Calculated properties

BEEF-vdW run on ZnScMg2 (P4mm), Cd_Zn, 1 in 8 finished: electronic density of states near the Fermi level (within about 0.4 eV) = 0.720 states/eV per atom
r2SCAN+rVV10 run on Fe3MnN4 (I-42m), Cr_Mn, 1 in 4 finished: spin polarisation in the vicinity of the Fermi level = -4.80 %